Computed values

compound; system; functional; remark; electron affinity χ [eV]
tungsten disulfide; ultrathin sheet; GGA-PBE; -; 3.91
Sb2Te3; sheet, -3% biaxial strain in its plane; HSEsol; -; 3.88
ZnH2O2; ultrathin sheet; r²SCAN; -; 1.13
Hf2TiS6; ultrathin sheet; LDA; -; 5.81
PtZrTiS6; ultrathin sheet, biaxial in-plane strain ε = +3%; RPBE; -; 5.25
Mo2SeS3; ultrathin sheet; r²SCAN; -; 4.06
NiIBr; ultrathin sheet, biaxial in-plane strain ε = +4%; GGA-PBE; doubtful; 4.66
VReS4; ultrathin sheet; r²SCAN; -; 4.61
AuHO2; sheet, -0.75% uniaxial strain along a shortest lattice vector; r²SCAN; doubtful; 5.00
NiCl2; sheet; HSE06; -; 3.84
zirconium diselenide; ultrathin sheet; r²SCAN; -; 5.11
In2GaSb3Se9; ultrathin sheet; GGA-PBE; doubtful; 4.43